Computed values

formula  space group  system  functional  remark  smallest-magnitude principal value of the ⁴⁵Sc hyperfine tensor [MHz]  intermediate-magnitude principal value of the ⁴⁵Sc hyperfine tensor [MHz]  largest-magnitude principal value of the ⁴⁵Sc hyperfine tensor [MHz]  ⁴⁵Sc contact hyperfine coupling due to core spin polarization [MHz]
4H-silicon carbide  P6₃mc, #186  Oᵢ–Sc_{Si} center, 4H polytype, charge +1, spin 1, on the quasi-cubic site of Si, about C1 symmetry, nucleus: Sc with 1 O at 2.03 Å and 5 C at 2.08 to 2.63 Å, part of the defect, 2.48 Å from the atom with the most spin  HSE  transition-metal guests' couplings missed their lab check; the ground state is unsure; the orbital term is left out, and may be large  22.1  -22.3  -28.9  -11.8